Calculated properties

| Compound | Space group | System | Method | Remark | Result |
|---|---|---|---|---|---|
| La3RuSn | Pm-3m | - | LDA+SOC | - | density of electronic states g(E) within roughly 0.2 eV on either side of the Fermi level 0.612 states/eV per atom |
| Ce2PdIn8 | P4/mmm, No. 123 | uniaxial strain ∥ [100]: +3%, transverse dimensions constant | DFT-PBEsol | - | magnetic moment 0.12 μB per atom |
| TiMoCo4Ag2 | P-4m2, No. 115 | - | PBEsol+DMFT | - | maximum PM-phase persistent d-shell moment 0.172 Bohr magnetons; maximum equal-time d-shell moment 1.798 Bohr magnetons; m*/m_band 1.349 |
| MgTe | F-43m | -1.5% uniaxial strain along [111] | DFT-PBEsol | - | median optical excitation energy 4.863 eV; E_strain 1.078 meV/atom; applied uniaxial stress (σ > 0 for tension) -0.628 GPa |
| Pb4HgS3Se2 | I4/mmm | - | DFT-r2SCAN | - | median optical excitation energy 3.093 eV |
| Nb2Rh2AlSb | I-42d, No. 122 | - | DFT-HSE06 | - | calculated minimum direct energy gap 0.762 eV; shear modulus (VRH average) 79.40 GPa; aggregate Young's modulus Y (VRH) 207.7 GPa; elastic modulus C11 274.9 GPa; elastic modulus C12 134.6 GPa; elastic modulus C13 132.6 GPa |
| Nb2Co7 | C2/m, No. 12 | P = 15 GPa | DFT-r2SCAN | doubtful | cell volume per atom 11.5 Å³ per atom |
| SrPbZn2O2S2 | P3m1, No. 156 | uniaxial strain ∥ [11-20]: +2.4%, transverse dimensions constant | DFT (LDA) | - | calculated minimum direct energy gap 2.036 eV |
| beta-GaSe | P63/mmc, No. 194 | uniaxial strain ∥ [11-20]: +2%, transverse dimensions constant | rev-vdW-DF2 | - | E_strain 2.456 meV/atom; applied uniaxial stress (σ > 0 for tension) 1.683 GPa |
| ScMn2Al5 | I4/mmm, No. 139 | under biaxial strain of +1.6% in the (001) plane | DFT-PBEsol | - | cell volume per atom 15.2 Å³ per atom |
| ordered Hf0.8Zr0.2Mn | P4/mmm, No. 123 | NSP calculation | WC | - | density of electronic states g(E) within roughly 0.4 eV on either side of the Fermi level 1.475 states/eV per atom |
| HgAsP | I212121 | - | PET-OMat-S (machine-learned potential) | without LO-TO splitting | highest Γ-point phonon frequency 344 cm-1 |